1. Cd2 Mg1 S2 Se2 Zn1 [#156], 3/3 superlattice: DFT-PBEsol hole effective mass (harmonic mean over directions) 0.395 m_e